Computed values

HISS+SOC gives Au2GeSiS4 in No. 42 (on the lattice of Ag2GeSiS4) a theoretical minimum direct band gap of 2.247 eV.
vdW-DF-cx gives VReS3Se in No. 156 a DOS near EF (about ±0.2 eV) of 0.896 states/eV per atom.
EAM (force field) predicts that hexagonal close-packed Ru (-1.5% uniaxial strain along [0001]) (remark: without LO-TO splitting) has a top zone-centre optical mode of 299 cm^-1.
r²SCAN gives YCoZnAl2 in I4mm a wavenumber of the lowest-lying optical phonon at the Brillouin zone centre (negative if imaginary) of 111.2 cm^-1.
r²SCAN predicts that LaBiAl2O6 in No. 44 (-1.5% uniaxial strain along [100]) (remark: without LO-TO splitting) has a top zone-centre optical mode of 772 cm^-1.
r²SCAN+D3(BJ) predicts that Al2Ga2TeSSe4 in No. 6 has a frequency of the highest optical mode at Γ in the computed cell of 390.4 cm^-1 and a ΔE_mix vs. R3m AlGaSSe2 and R3m AlGaTeSe2 of 14.26 meV atom⁻¹.
r²SCAN gives SnGe9 in Imm2 an enthalpy of formation of 0.02 eV per atom.
MACE-MPA-0 (machine-learned potential) predicts that Nb4N5 in No. 87 (+1.5% uniaxial strain along [100]) has a strain energy Es of 1.920 meV atom⁻¹ and a uniaxial stress (tension positive) of 3.534 GPa.
r²SCAN gives MgCd4S5 in No. 160 (-1.2% biaxial strain in the (11-20) plane) a strain energy Es of 1.972 meV atom⁻¹ and a mean biaxial stress (tension positive) of -1.057 GPa.
SG4 gives Y3LuGaB3 in No. 8 an enthalpy of formation of -0.32 eV per atom.
r²SCAN gives TiCu2 in No. 129 an enthalpy of formation of -0.07 eV per atom.
PET-OMAD-S (machine-learned potential) gives YZnIn5 in No. 123 a cell volume per atom of 23.6 Å³/atom.
r²SCAN predicts that InAlS2 in No. 5 (remark: doubtful: this method may have relaxed the cell to another structure than the given one) has a cell volume per atom of 26.5 Å³/atom.
HSE06 predicts that ScInN2 in No. 129 has a theoretical energy band gap of 1.54 eV.
PBEsol gives BaAuIn2Si in No. 107 an elastic stiffness coefficient c33 of 103.5 GPa, an elastic stiffness coefficient c44 of 38.90 GPa, a directionally averaged bare plasma frequency of 4.268 eV, a Drude plasma frequency for light polarized in the basal plane of 4.848 eV, an unscreened plasma frequency along c of 2.762 eV and a direction-averaged resistivity scaling figure of merit (ρ0λ) of 20.51 10⁻¹⁶ Ω m².
PBEsol predicts that CaNiZn4 in No. 187 (on the lattice of CaNiCu4) has a phonon-limited basal-plane resistivity at 300 K of 14.73 micro-ohm cm, a phonon resistivity ρph parallel to c at T = 300 K of 9.574 micro-ohm cm, an electron-phonon coupling constant λ of 0.394 and an electronic mean free path ℓ at 300 K of 9.332 nm.